Computed values

At the GGA-PBEsol level, La2PtCuC [P4/mmm] shows an ab-plane ρ × λ of 14.42 10⁻¹⁶ Ω m², a ρλ product along [001] of 7.557 10⁻¹⁶ Ω m², a Hill-averaged Poisson ratio of 0.331, a longitudinal wave velocity of the polycrystalline aggregate of 4.150 km s⁻¹, an isotropic aggregate VS of 2.087 km s⁻¹ and a Debye temperature from elastic constants of 250.9 K.

According to GGA-PBEsol, Ta2V3Ni intermetallic [#166] has an ab-plane ρ × λ of 9.994 10⁻¹⁶ Ω m², a ρλ product along [001] of 10.58 10⁻¹⁶ Ω m², a Hill-averaged Poisson ratio of 0.318, a longitudinal wave velocity of the polycrystalline aggregate of 5.498 km s⁻¹, an isotropic aggregate VS of 2.842 km s⁻¹ and a Debye temperature from elastic constants of 392.2 K.

At the GGA-PBEsol level, Hf3Mo2Pd intermetallic [#123] shows an ab-plane ρ × λ of 7.708 10⁻¹⁶ Ω m², a ρλ product along [001] of 13.87 10⁻¹⁶ Ω m², a Hill-averaged Poisson ratio of 0.344, a longitudinal wave velocity of the polycrystalline aggregate of 4.389 km s⁻¹, an isotropic aggregate VS of 2.143 km s⁻¹ and a Debye temperature from elastic constants of 275.1 K.

At the r²SCAN level, SrAu2Zn intermetallic [#166] shows an ab-plane ρ × λ of 10.85 10⁻¹⁶ Ω m² and a ρλ product along [001] of 30.49 10⁻¹⁶ Ω m².

According to r²SCAN, MoNbAl2 intermetallic [#123] has an ab-plane ρ × λ of 7.672 10⁻¹⁶ Ω m² and a ρλ product along [001] of 8.800 10⁻¹⁶ Ω m².

According to GGA-PBEsol, Ta4WTi intermetallic [#123] has an ab-plane ρ × λ of 4.610 10⁻¹⁶ Ω m², a ρλ product along [001] of 7.299 10⁻¹⁶ Ω m², a Hill-averaged Poisson ratio of 0.381, a longitudinal wave velocity of the polycrystalline aggregate of 4.179 km s⁻¹, an isotropic aggregate VS of 1.835 km s⁻¹ and a Debye temperature from elastic constants of 239.7 K.

According to r²SCAN, barium cadmium antimonide (BaCd2Sb) [#99] (keeping the BaIn2Sb lattice) has an ab-plane ρ × λ of 26.14 10⁻¹⁶ Ω m² and a ρλ product along [001] of 33.30 10⁻¹⁶ Ω m².

According to GGA-PBEsol, MgZrZn [P4/nmm] has an ab-plane ρ × λ of 11.31 10⁻¹⁶ Ω m², a ρλ product along [001] of 29.62 10⁻¹⁶ Ω m², a Hill-averaged Poisson ratio of 0.269, a longitudinal wave velocity of the polycrystalline aggregate of 4.804 km s⁻¹, an isotropic aggregate VS of 2.699 km s⁻¹ and a Debye temperature from elastic constants of 334.7 K.